formula, space group, case, method, remark, result, lab value
(10-10)-oriented Co8FeNi3 surface, No. 162, 7.4 Å thick, optB88-vdW, -, work function 4.13 eV, -
Ba3Nb2O9Sr, No. 164, "Si-on-O substitution (6-fold site), 1 of 18 replaced", r2SCAN+D3(BJ), -, substitution energy 8.93 eV, -
SrN, C2/m, "(110) surface, 9.0 Å film", r2SCAN, -, E_surf 0.85 J/m2, -
Rh2YZn4, No. 136, -, optB88-vdW, doubtful: it includes the strain energy of another functional's geometry, ΔH_f -0.47 eV/atom, -
SSeW, No. 6, "sheet, 1-layer", TASK, -, electron band mass 0.32 mₑ, -
Pt4Ag5, I4/mmm, "(100) surface, 8.5 Å film", r2SCAN+SOC, -, work function 4.54 eV, -
InSiTe3, No. 162, "Gd-on-In substitution, 1 of 6 replaced", rVV10, -, unit-cell parameter a 7.238 Å; c-axis length 7.211 Å; avg. dopant–NN distance (6 neighbors) 3.141 Å; lattice volume change on a per-atom basis 1.314 %, -
Ti5Co7, P-3m1, "(10-10) surface, 12.4 Å film", PBEsol, -, average nearest-neighbor distance ⟨d_NN⟩ 2.394 Å; geometric slab thickness excluding atomic radii 11.08 Å; shortest interatomic distance d_min 2.217 Å, -
(0001)-oriented TiW3 surface, No. 166, 4.6 Å thick, r2SCAN+rVV10+SOC, -, E_surf 3.84 J/m2, -
(010)-oriented Pb3SSe2 surface, No. 11, 8.5 Å thick, SevenNet-0 (machine-learned potential), -, E_surf 0.21 J/m2, -
digallium pentatelluride (Ga2Te5), No. 36, "sheet, 1-layer", rev-vdW-DF2, -, ΔH_f -0.12 eV/atom, -
C4NNb5, No. 166, "neutral antisite N on the C sublattice (site 2 of 2), 40-atom supercell", HSE06, -, electronic density of states near the Fermi level (within about 0.4 eV) 0.318 states/eV per atom, -
calcium iridate (CaIrO3), No. 182, "N-on-O substitution, 1 of 18 replaced", r2SCAN+rVV10, -, electronic density of states near the Fermi level (within about 0.4 eV) 0.352 states/eV per atom, -
HfTe5, -, sheet, HISS, doubtful, EA 4.28 eV, -
MgSc4Al5, P4/mmm, "(101) surface, 9.3 Å film", HSEsol, -, work function 3.69 eV, -
(001)-oriented K2NiF4-type dicalcium silicate surface, -, 5.8 Å thick, LDA, doubtful: it includes the strain energy of another functional's geometry, E_surf 1.01 J/m2, -
tin disulfide (SnS2), No. 166, "Fe-on-Sn substitution (site 1 of 2), 1 of 12 replaced", rVV10, "doubtful: the run may have ended in a false, metastable or unconverged electronic or spin state", calculated largest spacing between adjacent energy levels near the Fermi level 0.394 eV; calculated electronic gap between occupied and empty levels 0.000 eV, "undoped SnS2 (CdI2 type, P-3m1): band gap 2.22 eV (single crystal, 300 K, indirect, allowed transitions, optical absorption)"
AgBa2Ga4Ge3, No. 115, "neutral antisite Ga on the Ge sublattice (5-fold site), vs. pure elements, 30 atoms/cell", r2SCAN, -, ΔE_f -0.25 eV, -
HfPtSe6Sn, No. 8, -, rVV10, without LO-TO splitting, top zone-centre optical mode 227 1/cm, -
InSn, I41/amd, "(110) surface, 6.9 Å film", BEEF-vdW, doubtful: it includes the strain energy of another functional's geometry, E_surf 0.30 J/m2, -
Ba2Zn, No. 140, -, optPBE-vdW, doubtful: it includes the strain energy of another functional's geometry, ΔH_f -0.15 eV/atom, -
IrRhIn2, Fm-3m, "(110) surface, 9.1 Å film", PBEsol+DMFT, -, largest local d moment surviving at long times in the paramagnet 0.103 μ_B; highest instantaneous on-site magnetic moment of the d electrons 1.165 μ_B; quasi-particle mass in units of the bare band mass 1.075, -
Cd3Hg2ZnTe6, P1, -, MN12-SX, -, calculated largest spacing between adjacent energy levels near the Fermi level 1.072 eV; calculated electronic gap between occupied and empty levels 1.072 eV, -
Mn4GeS8, F-43m, -, PBEsol, -, bulk modulus B 88 GPa, -
(100)-oriented GaNi4Ta surface, No. 12, 8.5 Å thick, r2SCAN, -, E_surf 1.97 J/m2, -
MgO3Zn2, No. 31, "neutral antisite Zn on the Mg sublattice, vs. pure elements, 48 atoms/cell", HSE06, doubtful: it includes the strain energy of another functional's geometry, ΔE_f 2.28 eV, -
(110)-oriented CoPt2 surface, No. 141, 4.0 Å thick, r2SCAN, -, work function 4.77 eV, -
IrMgTaZn, No. 216, "Cu-on-Ir substitution, 1 of 8 replaced", HSE06, -, calculated electronic gap between occupied and empty levels 0.000 eV, -
silicon carbide (SiC), No. 160, "sheet, layer count 3", HSE06+BSE, -, electron–hole binding energy of the lowest direct excitonic state 0.453 eV; optical gap (lowest bright exciton) 2.309 eV, -
C3Nb2Ti, No. 12, "neutral C vacancy (site 1 of 2), vs. pure elements, 36 atoms/cell", TM, doubtful: it includes the strain energy of another functional's geometry, ΔE_f 0.34 eV, -
AuIn3Zr4, No. 123, "neutral In vacancy (site 1 of 2), vs. pure elements, 32 atoms/cell", r2SCAN, -, ΔE_f 2.65 eV, -
(11-20)-oriented Cl6MgRbRh surface, No. 149, 12.5 Å thick, TM, -, calculated band gap E_g 1.14 eV, -